* LiAgAlGaS4 (space group I-4): LAK atomic volume 21.1 Å^3/atom
* VCo (space group Pm-3m), on the lattice of VRu: PBEsol+DMFT maximum long-time d-shell magnetic moment in the paramagnetic phase 1.023 μ_B, largest instantaneous d-shell moment m_inst 2.086 μ_B, mass enhancement m*/m 2.815